Relaxed structures from a DFT study of F at the Σ7 (0001) twist grain boundary in hcp Ru

They can include metastable forms and reference structures, such as a clean host or a free molecule. Learned potentials proposed many of the starting structures, and made any amorphous part.

A slab (1 F and 251 Ru atoms), relaxed in r2SCAN with the first 42 atoms held:
252
Lattice="12.3917 0 0 -6.1959 10.7316 0 0 0 36.44" pbc="T T F"
Ru -0.404 1.616 17.037
Ru 4.999 2.562 17.022
Ru 7.678 3.186 17.038
Ru 5.791 5.193 17.037
Ru -1.197 6.139 17.022
Ru 1.482 6.764 17.038
Ru -0.404 8.771 17.037
Ru 4.999 9.717 17.022
Ru -4.714 10.341 17.038
Ru 4.094 0.047 17.108
Ru 6.776 0.592 17.065
Ru 9.41 1.075 17.054
Ru 2.312 2.092 17.068
Ru 10.29 3.625 17.108
Ru 0.58 4.17 17.065
Ru 3.214 4.652 17.054
Ru 8.508 5.67 17.068
Ru 4.094 7.202 17.108
Ru 6.776 7.747 17.065
Ru -2.982 8.229 17.054
Ru 2.312 9.247 17.068
Ru 2.089 3.521 19.33
Ru 8.285 7.098 19.33
Ru 2.089 10.676 19.33
Ru 5.636 0.456 19.384
Ru 2.968 0.955 19.371
Ru 0.403 1.478 19.4
Ru 10.098 1.994 19.373
Ru 7.394 2.418 19.402
Ru 4.719 3.048 19.416
Ru -0.56 4.034 19.384
Ru 9.164 4.532 19.371
Ru 6.599 5.055 19.4
Ru 3.901 5.571 19.373
Ru 1.198 5.995 19.402
Ru -1.477 6.625 19.416
Ru 5.636 7.611 19.384
Ru 2.968 8.11 19.371
Ru 0.403 8.633 19.4
Ru -2.294 9.148 19.373
Ru -4.998 9.573 19.402
Ru 4.719 10.202 19.416
Ru 8.228 0.056 6.5
Ru 10.882 0.566 6.503
Ru 1.147 1.08 6.503
Ru 3.802 1.591 6.502
Ru 6.46 2.099 6.503
Ru 9.112 2.61 6.502
Ru -0.621 3.121 6.502
Ru 2.032 3.633 6.5
Ru 4.686 4.143 6.503
Ru 7.343 4.657 6.503
Ru -2.393 5.168 6.502
Ru 0.264 5.676 6.503
Ru 2.916 6.187 6.502
Ru 5.575 6.699 6.502
Ru -4.164 7.21 6.5
Ru -1.509 7.72 6.503
Ru 1.147 8.235 6.503
Ru 3.802 8.745 6.502
Ru 6.46 9.254 6.503
Ru -3.28 9.765 6.502
Ru -0.621 10.276 6.502
Ru 4.098 0.057 8.548
Ru 6.753 0.569 8.546
Ru 9.41 1.081 8.546
Ru -0.327 1.59 8.545
Ru 2.329 2.101 8.547
Ru 4.983 2.613 8.544
Ru 7.639 3.124 8.545
Ru -2.098 3.634 8.548
Ru 0.557 4.146 8.547
Ru 3.214 4.658 8.546
Ru 5.869 5.168 8.545
Ru 8.525 5.678 8.547
Ru -1.213 6.19 8.544
Ru 1.443 6.701 8.545
Ru 4.098 7.211 8.548
Ru 6.753 7.723 8.546
Ru -2.982 8.235 8.546
Ru -0.327 8.745 8.545
Ru 2.329 9.255 8.547
Ru 4.983 9.767 8.544
Ru -4.753 10.278 8.545
Ru 8.228 0.058 10.672
Ru 10.883 0.57 10.686
Ru 1.148 1.08 10.684
Ru 3.801 1.59 10.679
Ru 6.457 2.101 10.685
Ru 9.114 2.613 10.68
Ru -0.624 3.125 10.679
Ru 2.032 3.635 10.672
Ru 4.687 4.147 10.686
Ru 7.344 4.657 10.684
Ru -2.395 5.167 10.679
Ru 0.262 5.678 10.685
Ru 2.918 6.19 10.68
Ru 5.572 6.702 10.679
Ru -4.164 7.212 10.673
Ru -1.509 7.724 10.686
Ru 1.148 8.234 10.684
Ru 3.801 8.744 10.679
Ru 6.457 9.256 10.685
Ru -3.278 9.767 10.68
Ru -0.624 10.279 10.679
Ru 4.098 0.059 12.846
Ru 6.754 0.571 12.834
Ru 9.405 1.083 12.837
Ru -0.336 1.594 12.832
Ru 2.328 2.103 12.836
Ru 4.986 2.61 12.83
Ru 7.64 3.134 12.832
Ru -2.097 3.636 12.845
Ru 0.558 4.148 12.835
Ru 3.21 4.66 12.836
Ru 5.86 5.171 12.832
Ru 8.524 5.681 12.836
Ru -1.21 6.187 12.83
Ru 1.444 6.711 12.832
Ru 4.099 7.213 12.846
Ru 6.754 7.725 12.834
Ru -2.986 8.237 12.837
Ru -0.335 8.748 12.832
Ru 2.328 9.258 12.836
Ru 4.986 9.764 12.83
Ru -4.752 10.289 12.832
Ru 8.225 0.056 14.925
Ru 2.029 3.634 14.926
Ru 8.225 7.211 14.925
Ru 10.871 0.56 14.966
Ru 1.135 1.102 14.961
Ru 3.793 1.585 14.96
Ru 6.477 2.104 14.961
Ru 9.117 2.615 14.968
Ru -0.621 3.139 14.962
Ru 4.675 4.137 14.966
Ru 7.331 4.678 14.961
Ru -2.402 5.163 14.961
Ru 0.281 5.681 14.961
Ru 2.921 6.193 14.969
Ru 5.575 6.716 14.962
Ru -1.52 7.714 14.966
Ru 1.135 8.256 14.961
Ru 3.793 8.74 14.961
Ru 6.477 9.258 14.961
Ru -3.275 9.77 14.969
Ru -0.621 10.293 14.961
Ru 1.523 0.433 21.477
Ru 11.258 0.98 21.476
Ru 8.605 1.47 21.477
Ru 5.921 1.98 21.47
Ru 3.27 2.494 21.48
Ru 0.628 3.01 21.468
Ru 10.358 3.518 21.514
Ru 7.721 4.009 21.479
Ru 5.062 4.555 21.477
Ru 2.41 5.046 21.477
Ru -0.273 5.558 21.485
Ru -2.923 6.069 21.476
Ru 6.826 6.587 21.468
Ru 4.163 7.094 21.511
Ru 1.522 7.587 21.478
Ru -1.133 8.134 21.475
Ru -3.786 8.623 21.477
Ru 5.921 9.134 21.471
Ru 3.27 9.647 21.478
Ru 0.629 10.162 21.473
Ru -2.032 10.671 21.512
Ru 5.642 0.447 23.602
Ru 2.989 0.963 23.601
Ru 0.341 1.472 23.604
Ru 10.069 1.986 23.605
Ru 7.412 2.489 23.607
Ru 4.756 3.013 23.608
Ru 2.102 3.518 23.606
Ru -0.554 4.027 23.602
Ru 9.184 4.539 23.615
Ru 6.537 5.047 23.604
Ru 3.875 5.559 23.603
Ru 1.216 6.065 23.601
Ru -1.439 6.589 23.608
Ru -4.093 7.094 23.591
Ru 5.644 7.602 23.599
Ru 2.987 8.12 23.601
Ru 0.339 8.625 23.622
Ru -2.32 9.14 23.604
Ru -4.982 9.644 23.604
Ru 4.755 10.166 23.605
Ru 2.102 10.673 23.593
Ru 1.512 0.458 25.749
Ru 5.938 1.984 25.75
Ru 5.938 9.137 25.746
Ru 11.247 0.963 25.752
Ru 8.592 1.475 25.757
Ru 3.277 2.501 25.766
Ru 0.618 3.012 25.759
Ru -2.021 3.519 25.767
Ru 7.709 4.03 25.757
Ru 5.047 4.543 25.757
Ru 2.397 5.055 25.762
Ru -0.259 5.563 25.766
Ru -2.905 6.078 25.759
Ru 6.825 6.585 25.751
Ru 4.165 7.095 25.754
Ru 1.514 7.601 25.754
Ru -1.148 8.111 25.755
Ru -3.799 8.627 25.759
Ru 3.276 9.646 25.761
Ru 0.625 10.158 25.767
Ru -2.027 10.672 25.763
Ru 5.647 0.453 27.889
Ru 2.995 0.965 27.883
Ru 0.328 1.464 27.89
Ru 10.07 1.975 27.891
Ru 7.411 2.499 27.893
Ru 4.762 3.006 27.888
Ru 2.101 3.531 27.902
Ru -0.545 4.074 27.896
Ru 9.19 4.545 27.89
Ru 6.527 5.048 27.886
Ru 3.877 5.556 27.898
Ru 1.193 6.066 27.865
Ru -1.4 6.556 27.904
Ru -4.098 7.101 27.885
Ru 5.657 7.605 27.881
Ru 2.981 8.127 27.896
Ru 0.34 8.62 27.907
Ru -2.337 9.147 27.89
Ru -4.984 9.665 27.878
Ru 4.751 10.152 27.878
Ru 2.104 10.682 27.882
Ru 1.516 0.482 29.928
Ru 11.258 0.946 29.925
Ru 8.607 1.511 29.932
Ru 5.935 1.994 29.932
Ru 3.281 2.519 29.934
Ru 0.611 2.947 29.917
Ru 10.344 3.475 29.917
Ru 7.717 4.026 29.94
Ru 5.021 4.538 29.936
Ru -2.949 6.1 29.914
Ru 6.854 6.579 29.929
Ru 4.221 7.126 29.913
Ru -1.193 8.166 29.916
Ru -3.824 8.638 29.926
Ru 5.936 9.145 29.928
Ru 3.258 9.627 29.935
Ru 0.627 10.145 29.938
Ru -2.004 10.649 29.934
Ru 2.463 5.001 29.971
Ru 1.531 7.686 29.971
F 1.376 6.133 31.35

A slab (1 F and 252 Ru atoms), relaxed in r2SCAN with the first 42 atoms held:
253
Lattice="12.3917 0 0 -6.1959 10.7316 0 0 0 36.44" pbc="T T F"
Ru -0.404 1.616 17.037
Ru 4.999 2.562 17.022
Ru 7.678 3.186 17.038
Ru 5.791 5.193 17.037
Ru -1.197 6.139 17.022
Ru 1.482 6.764 17.038
Ru -0.404 8.771 17.037
Ru 4.999 9.717 17.022
Ru -4.714 10.341 17.038
Ru 4.094 0.047 17.108
Ru 6.776 0.592 17.065
Ru 9.41 1.075 17.054
Ru 2.312 2.092 17.068
Ru 10.29 3.625 17.108
Ru 0.58 4.17 17.065
Ru 3.214 4.652 17.054
Ru 8.508 5.67 17.068
Ru 4.094 7.202 17.108
Ru 6.776 7.747 17.065
Ru -2.982 8.229 17.054
Ru 2.312 9.247 17.068
Ru 2.089 3.521 19.33
Ru 8.285 7.098 19.33
Ru 2.089 10.676 19.33
Ru 5.636 0.456 19.384
Ru 2.968 0.955 19.371
Ru 0.403 1.478 19.4
Ru 10.098 1.994 19.373
Ru 7.394 2.418 19.402
Ru 4.719 3.048 19.416
Ru -0.56 4.034 19.384
Ru 9.164 4.532 19.371
Ru 6.599 5.055 19.4
Ru 3.901 5.571 19.373
Ru 1.198 5.995 19.402
Ru -1.477 6.625 19.416
Ru 5.636 7.611 19.384
Ru 2.968 8.11 19.371
Ru 0.403 8.633 19.4
Ru -2.294 9.148 19.373
Ru -4.998 9.573 19.402
Ru 4.719 10.202 19.416
Ru 8.226 0.06 6.5
Ru 10.88 0.57 6.503
Ru 1.145 1.084 6.503
Ru 3.8 1.594 6.502
Ru 6.458 2.103 6.503
Ru 9.11 2.614 6.502
Ru -0.623 3.125 6.502
Ru 2.03 3.637 6.5
Ru 4.684 4.147 6.503
Ru 7.341 4.661 6.503
Ru -2.396 5.172 6.502
Ru 0.262 5.68 6.503
Ru 2.914 6.191 6.502
Ru 5.573 6.702 6.502
Ru -4.166 7.214 6.5
Ru -1.512 7.724 6.503
Ru 1.145 8.238 6.503
Ru 3.8 8.749 6.502
Ru 6.457 9.257 6.503
Ru -3.282 9.768 6.502
Ru -0.623 10.28 6.502
Ru 4.096 0.06 8.548
Ru 6.751 0.572 8.546
Ru 9.408 1.084 8.546
Ru -0.329 1.594 8.545
Ru 2.327 2.104 8.547
Ru 4.981 2.616 8.544
Ru 7.637 3.127 8.545
Ru -2.099 3.638 8.548
Ru 0.555 4.149 8.546
Ru 3.212 4.661 8.546
Ru 5.867 5.171 8.545
Ru 8.523 5.682 8.547
Ru -1.215 6.193 8.544
Ru 1.441 6.704 8.545
Ru 4.096 7.215 8.548
Ru 6.751 7.726 8.547
Ru -2.984 8.238 8.546
Ru -0.329 8.748 8.545
Ru 2.327 9.259 8.547
Ru 4.981 9.771 8.544
Ru -4.755 10.281 8.545
Ru 8.226 0.061 10.672
Ru 10.881 0.573 10.686
Ru 1.146 1.083 10.684
Ru 3.799 1.593 10.679
Ru 6.456 2.104 10.685
Ru 9.112 2.616 10.68
Ru -0.626 3.128 10.679
Ru 2.03 3.638 10.673
Ru 4.685 4.15 10.686
Ru 7.342 4.66 10.684
Ru -2.396 5.17 10.679
Ru 0.26 5.681 10.685
Ru 2.916 6.193 10.68
Ru 5.57 6.705 10.679
Ru -4.166 7.215 10.672
Ru -1.511 7.727 10.686
Ru 1.146 8.237 10.684
Ru 3.799 8.747 10.679
Ru 6.456 9.258 10.685
Ru -3.279 9.77 10.68
Ru -0.626 10.282 10.679
Ru 4.097 0.061 12.846
Ru 6.753 0.573 12.834
Ru 9.404 1.085 12.837
Ru -0.337 1.596 12.832
Ru 2.327 2.105 12.836
Ru 4.985 2.612 12.83
Ru 7.639 3.136 12.832
Ru -2.099 3.638 12.846
Ru 0.557 4.15 12.834
Ru 3.208 4.662 12.837
Ru 5.859 5.173 12.832
Ru 8.523 5.683 12.836
Ru -1.211 6.189 12.83
Ru 1.443 6.713 12.832
Ru 4.097 7.215 12.846
Ru 6.753 7.727 12.834
Ru -2.987 8.239 12.837
Ru -0.337 8.75 12.832
Ru 2.327 9.26 12.836
Ru 4.985 9.767 12.83
Ru -4.753 10.29 12.832
Ru 8.225 0.057 14.925
Ru 2.029 3.635 14.926
Ru 8.225 7.212 14.925
Ru 10.871 0.561 14.966
Ru 1.135 1.102 14.961
Ru 3.793 1.586 14.961
Ru 6.476 2.105 14.961
Ru 9.116 2.616 14.969
Ru -0.622 3.14 14.962
Ru 4.675 4.138 14.966
Ru 7.33 4.68 14.961
Ru -2.403 5.164 14.961
Ru 0.28 5.682 14.961
Ru 2.92 6.194 14.969
Ru 5.574 6.717 14.962
Ru -1.521 7.715 14.966
Ru 1.135 8.257 14.961
Ru 3.793 8.741 14.961
Ru 6.476 9.259 14.961
Ru -3.276 9.771 14.969
Ru -0.622 10.294 14.962
Ru 1.522 0.431 21.479
Ru 11.258 0.979 21.477
Ru 8.604 1.468 21.476
Ru 5.921 1.979 21.473
Ru 3.271 2.492 21.476
Ru 0.628 3.01 21.471
Ru 10.359 3.517 21.513
Ru 7.718 4.008 21.478
Ru 5.062 4.556 21.478
Ru 2.409 5.046 21.478
Ru -0.275 5.556 21.472
Ru -2.924 6.069 21.478
Ru 6.825 6.586 21.47
Ru 4.162 7.094 21.514
Ru 1.523 7.585 21.477
Ru -1.134 8.133 21.477
Ru -3.786 8.623 21.477
Ru 5.921 9.134 21.471
Ru 3.271 9.646 21.477
Ru 0.629 10.164 21.471
Ru -2.033 10.67 21.514
Ru 5.643 0.447 23.6
Ru 2.988 0.962 23.601
Ru 0.34 1.469 23.605
Ru 10.069 1.983 23.604
Ru 7.41 2.487 23.607
Ru 4.755 3.01 23.607
Ru 2.103 3.517 23.591
Ru -0.553 4.024 23.603
Ru 9.183 4.538 23.604
Ru 6.536 5.046 23.607
Ru 3.873 5.562 23.602
Ru 1.215 6.064 23.607
Ru -1.439 6.587 23.609
Ru -4.094 7.096 23.594
Ru 5.642 7.602 23.602
Ru 2.988 8.116 23.602
Ru 0.341 8.623 23.606
Ru -2.323 9.138 23.605
Ru -4.981 9.642 23.607
Ru 4.755 10.165 23.608
Ru 2.102 10.671 23.592
Ru 1.515 0.454 25.759
Ru 11.248 0.962 25.753
Ru 8.593 1.472 25.759
Ru 5.934 1.985 25.756
Ru 3.28 2.495 25.76
Ru 0.632 3.007 25.763
Ru -2.029 3.517 25.764
Ru 7.706 4.028 25.754
Ru 5.05 4.535 25.757
Ru 2.397 5.045 25.764
Ru -0.256 5.559 25.752
Ru -2.915 6.072 25.759
Ru 6.823 6.584 25.757
Ru 4.167 7.093 25.765
Ru 1.512 7.606 25.754
Ru -1.145 8.116 25.752
Ru -3.799 8.628 25.76
Ru 5.938 9.137 25.751
Ru 3.28 9.649 25.76
Ru 0.626 10.162 25.757
Ru -2.031 10.675 25.77
Ru 5.647 0.449 27.888
Ru 2.988 0.967 27.897
Ru 0.33 1.471 27.889
Ru 10.07 1.981 27.888
Ru 7.414 2.493 27.898
Ru 4.754 3.003 27.899
Ru 2.106 3.514 27.896
Ru -0.553 4.026 27.896
Ru 9.183 4.54 27.885
Ru 6.527 5.053 27.897
Ru 3.873 5.563 27.888
Ru 1.218 6.074 27.898
Ru -1.438 6.582 27.888
Ru -4.093 7.094 27.884
Ru 5.643 7.604 27.889
Ru 2.989 8.116 27.89
Ru 0.333 8.629 27.89
Ru -2.32 9.137 27.896
Ru -4.98 9.649 27.898
Ru 4.758 10.161 27.893
Ru 2.101 10.671 27.888
Ru 1.498 0.418 29.931
Ru 11.248 0.962 29.938
Ru 8.594 1.472 29.938
Ru 5.973 1.986 29.93
Ru 0.593 3.024 29.931
Ru -2.031 3.516 29.938
Ru 7.71 4.031 29.931
Ru 5.083 4.561 29.929
Ru 2.376 5.083 29.932
Ru -0.264 5.56 29.931
Ru -2.913 6.072 29.935
Ru 6.821 6.584 29.938
Ru 4.166 7.097 29.942
Ru 1.517 7.609 29.937
Ru -1.142 8.119 29.935
Ru -3.796 8.628 29.933
Ru 5.932 9.14 29.936
Ru 3.283 9.649 29.936
Ru 0.627 10.161 29.941
Ru -2.027 10.636 29.932
Ru 3.28 2.496 29.961
F 3.25 2.518 31.896

A slab (1 F and 252 Ru atoms), relaxed in r2SCAN with the first 42 atoms held:
253
Lattice="12.3917 0 0 -6.1959 10.7316 0 0 0 36.44" pbc="T T F"
Ru -0.404 1.616 17.037
Ru 4.999 2.562 17.022
Ru 7.678 3.186 17.038
Ru 5.791 5.193 17.037
Ru -1.197 6.139 17.022
Ru 1.482 6.764 17.038
Ru -0.404 8.771 17.037
Ru 4.999 9.717 17.022
Ru -4.714 10.341 17.038
Ru 4.094 0.047 17.108
Ru 6.776 0.592 17.065
Ru 9.41 1.075 17.054
Ru 2.312 2.092 17.068
Ru 10.29 3.625 17.108
Ru 0.58 4.17 17.065
Ru 3.214 4.652 17.054
Ru 8.508 5.67 17.068
Ru 4.094 7.202 17.108
Ru 6.776 7.747 17.065
Ru -2.982 8.229 17.054
Ru 2.312 9.247 17.068
Ru 2.089 3.521 19.33
Ru 8.285 7.098 19.33
Ru 2.089 10.676 19.33
Ru 5.636 0.456 19.384
Ru 2.968 0.955 19.371
Ru 0.403 1.478 19.4
Ru 10.098 1.994 19.373
Ru 7.394 2.418 19.402
Ru 4.719 3.048 19.416
Ru -0.56 4.034 19.384
Ru 9.164 4.532 19.371
Ru 6.599 5.055 19.4
Ru 3.901 5.571 19.373
Ru 1.198 5.995 19.402
Ru -1.477 6.625 19.416
Ru 5.636 7.611 19.384
Ru 2.968 8.11 19.371
Ru 0.403 8.633 19.4
Ru -2.294 9.148 19.373
Ru -4.998 9.573 19.402
Ru 4.719 10.202 19.416
Ru 8.222 0.066 6.5
Ru 10.877 0.576 6.503
Ru 1.142 1.09 6.503
Ru 3.797 1.6 6.502
Ru 6.454 2.109 6.503
Ru 9.106 2.62 6.501
Ru -0.626 3.131 6.501
Ru 2.026 3.643 6.5
Ru 4.681 4.153 6.503
Ru 7.338 4.667 6.503
Ru -2.399 5.178 6.502
Ru 0.258 5.686 6.503
Ru 2.911 6.197 6.501
Ru 5.569 6.708 6.501
Ru -4.169 7.22 6.5
Ru -1.515 7.73 6.503
Ru 1.142 8.244 6.503
Ru 3.797 8.755 6.502
Ru 6.454 9.263 6.503
Ru -3.285 9.774 6.501
Ru -0.627 10.286 6.501
Ru 4.093 0.066 8.548
Ru 6.748 0.578 8.546
Ru 9.404 1.089 8.546
Ru -0.333 1.599 8.545
Ru 2.324 2.11 8.547
Ru 4.978 2.622 8.544
Ru 7.634 3.133 8.545
Ru -2.103 3.643 8.548
Ru 0.552 4.155 8.546
Ru 3.209 4.667 8.546
Ru 5.863 5.176 8.545
Ru 8.519 5.687 8.547
Ru -1.218 6.199 8.544
Ru 1.438 6.71 8.545
Ru 4.093 7.22 8.548
Ru 6.748 7.732 8.546
Ru -2.987 8.244 8.546
Ru -0.333 8.754 8.545
Ru 2.324 9.264 8.547
Ru 4.978 9.776 8.544
Ru -4.758 10.287 8.545
Ru 8.223 0.065 10.672
Ru 10.878 0.578 10.686
Ru 1.143 1.087 10.684
Ru 3.797 1.598 10.679
Ru 6.453 2.109 10.685
Ru 9.11 2.62 10.68
Ru -0.629 3.132 10.678
Ru 2.028 3.643 10.672
Ru 4.683 4.155 10.686
Ru 7.339 4.664 10.684
Ru -2.399 5.175 10.679
Ru 0.257 5.686 10.685
Ru 2.914 6.197 10.68
Ru 5.567 6.71 10.678
Ru -4.168 7.22 10.672
Ru -1.513 7.732 10.686
Ru 1.143 8.241 10.684
Ru 3.797 8.752 10.679
Ru 6.453 9.263 10.685
Ru -3.282 9.774 10.68
Ru -0.629 10.287 10.678
Ru 4.096 0.064 12.846
Ru 6.751 0.576 12.834
Ru 9.402 1.088 12.837
Ru -0.338 1.599 12.832
Ru 2.325 2.108 12.836
Ru 4.983 2.615 12.83
Ru 7.637 3.139 12.832
Ru -2.1 3.641 12.846
Ru 0.555 4.153 12.834
Ru 3.207 4.665 12.837
Ru 5.857 5.176 12.832
Ru 8.521 5.686 12.836
Ru -1.213 6.192 12.83
Ru 1.441 6.716 12.832
Ru 4.096 7.218 12.846
Ru 6.751 7.731 12.834
Ru -2.989 8.242 12.837
Ru -0.338 8.753 12.832
Ru 2.326 9.263 12.836
Ru 4.983 9.77 12.83
Ru -4.755 10.293 12.832
Ru 8.224 0.059 14.925
Ru 2.028 3.636 14.925
Ru 8.223 7.213 14.925
Ru 10.87 0.562 14.966
Ru 1.134 1.104 14.961
Ru 3.792 1.588 14.961
Ru 6.475 2.107 14.961
Ru 9.115 2.618 14.969
Ru -0.623 3.142 14.962
Ru 4.674 4.139 14.966
Ru 7.33 4.681 14.961
Ru -2.404 5.165 14.961
Ru 0.28 5.684 14.961
Ru 2.92 6.195 14.969
Ru 5.573 6.719 14.962
Ru -1.522 7.716 14.966
Ru 1.134 8.258 14.961
Ru 3.792 8.743 14.961
Ru 6.475 9.261 14.961
Ru -3.276 9.772 14.969
Ru -0.623 10.296 14.961
Ru 1.523 0.431 21.478
Ru 11.258 0.977 21.477
Ru 8.606 1.468 21.477
Ru 5.921 1.978 21.472
Ru 3.272 2.49 21.478
Ru 0.629 3.008 21.47
Ru 10.359 3.515 21.514
Ru 7.719 4.007 21.476
Ru 5.062 4.555 21.478
Ru 2.409 5.044 21.477
Ru -0.274 5.555 21.473
Ru -2.923 6.067 21.479
Ru 6.824 6.585 21.471
Ru 4.163 7.092 21.514
Ru 1.523 7.585 21.478
Ru -1.133 8.132 21.476
Ru -3.786 8.622 21.478
Ru 5.921 9.133 21.471
Ru 3.272 9.645 21.478
Ru 0.629 10.163 21.47
Ru -2.033 10.67 21.514
Ru 5.643 0.445 23.603
Ru 2.989 0.96 23.603
Ru 0.342 1.466 23.607
Ru 10.071 1.981 23.605
Ru 7.411 2.485 23.607
Ru 4.756 3.008 23.609
Ru 2.103 3.515 23.593
Ru -0.552 4.021 23.602
Ru 9.186 4.537 23.603
Ru 6.536 5.045 23.607
Ru 3.874 5.558 23.604
Ru 1.215 6.062 23.607
Ru -1.44 6.584 23.608
Ru -4.093 7.092 23.587
Ru 5.643 7.598 23.602
Ru 2.989 8.113 23.604
Ru 0.341 8.62 23.606
Ru -2.322 9.136 23.604
Ru -4.979 9.639 23.607
Ru 4.757 10.162 23.608
Ru 2.103 10.669 23.594
Ru -1.144 8.112 25.75
Ru 5.94 9.133 25.749
Ru 1.513 0.445 25.759
Ru 11.249 0.958 25.754
Ru 8.594 1.469 25.759
Ru 5.939 1.98 25.752
Ru 3.281 2.491 25.76
Ru 0.628 3.004 25.759
Ru -2.03 3.516 25.77
Ru 7.709 4.027 25.751
Ru 5.055 4.538 25.757
Ru 2.399 5.045 25.761
Ru -0.26 5.558 25.756
Ru -2.914 6.067 25.762
Ru 6.823 6.581 25.761
Ru 4.172 7.091 25.77
Ru 1.512 7.603 25.754
Ru -3.797 8.623 25.762
Ru 3.283 9.646 25.759
Ru 0.628 10.157 25.758
Ru -2.029 10.664 25.77
Ru 5.644 0.445 27.89
Ru 2.989 0.961 27.891
Ru 0.335 1.467 27.893
Ru 10.07 1.98 27.89
Ru 7.415 2.489 27.894
Ru 4.76 3.003 27.893
Ru 2.103 3.513 27.889
Ru -0.547 4.021 27.892
Ru 9.191 4.536 27.9
Ru 6.524 5.049 27.902
Ru 3.871 5.554 27.891
Ru 1.217 6.067 27.892
Ru -1.436 6.571 27.902
Ru -4.092 7.09 27.862
Ru 5.643 7.595 27.901
Ru 2.991 8.112 27.889
Ru 0.335 8.624 27.894
Ru -2.325 9.138 27.9
Ru -4.971 9.648 27.902
Ru 4.758 10.156 27.894
Ru 2.104 10.667 27.885
Ru 1.515 0.454 29.938
Ru 11.249 0.966 29.935
Ru 8.599 1.471 29.936
Ru 5.933 1.975 29.935
Ru 3.288 2.496 29.939
Ru 0.631 2.996 29.94
Ru -2.022 3.509 29.939
Ru 7.702 3.983 29.928
Ru 5.048 4.532 29.937
Ru 2.392 5.049 29.939
Ru -0.251 5.554 29.937
Ru -2.916 6.069 29.948
Ru 6.827 6.582 29.948
Ru 4.162 7.088 29.939
Ru 1.521 7.598 29.936
Ru -1.102 8.127 29.927
Ru -3.796 8.619 29.948
Ru 5.907 9.161 29.928
Ru 3.282 9.64 29.936
Ru 0.625 10.16 29.936
Ru -2.027 10.674 29.939
F -4.089 7.092 31.571
